DFT results

At the PET-OMAD-S (machine-learned potential) level, La8Bi2AsP3Te2 [C2/m] shows a VRH shear modulus G of 22.44 GPa, a Hill-averaged Young's modulus of 59.96 GPa, a Γ-point frequency of the computational cell's topmost phonon branch of 225.9 cm^-1, an E_mix (ref. La4BiAs2Te and La4BiP2Te, both P2/m) of 0.860 meV atom⁻¹, an isotropic Poisson ratio (VRH) of 0.336 and a longitudinal sound speed in the polycrystalline material of 3.711 km s⁻¹. According to DFT (LDA), neutral antisite S on the Se sublattice (site 2 of 5) in ordered W0.6Mo0.4SSe [Cm] (30-atom cell) has a calculated largest spacing between adjacent energy levels near the Fermi level of 0.912 eV and a calculated occupied-unoccupied gap of 0.912 eV. At the r2SCAN-L level, In2GaAl2As5 [C2] shows an electron band mass of 0.07 m_e. At the DFT-HSE06 level, Pd7SnP2Te2 [I4/mmm] shows a N(E) within ~0.4 eV of EF of 0.315 states/eV per atom.